Computed values

| Formula | Case | Method | Remark | net per-cycle Rh growth at 100 °C [atoms/nm²] | net per-cycle Rh growth at 200 °C [atoms/nm²] | net per-cycle Rh growth at 300 °C [atoms/nm²] |
|---|---|---|---|---|---|---|
| Rh(acac)(cod)/O<sub>2</sub> thermal ALD of Rh on the Rh(211) substrate with an added H<sub>2</sub> step at the end of each cycle | doses: 10 Pa for 2 s then 100 Pa for 10 s then 100 Pa for 10 s, with 5 s purges, acac: acetylacetonate, cod: 1,5-cyclooctadiene | a mean-field microkinetic model on RPBE//rev-vdW-DF2 (worse than guessing on published processes) | this model missed its lab check; every site acts as a step edge in the model; the precursor already loosens a ligand as it lands; the model has no sink for the precursor's carbon, so any that stays limits growth; saturation is unsure, as dense layers rebuild the surface; no growth of Rh; that may be false, as this functional puts deposition too far uphill | 0.00 | 0.088 | 0.099 |